Computed values

| compound | space group | case | functional | energy of cleavage [J m-2] |
|---|---|---|---|---|
| orthorhombic Ga2TeSe | Pnma, No. 62 | isolated sheet, 1 layer | r2SCAN+D3(BJ) | 0.2 |
| hexagonal Ni2SnTe2 | P6_3/mmc, No. 194 | isolated sheet, 1 layer | r2SCAN+D3(BJ) | 0.6 |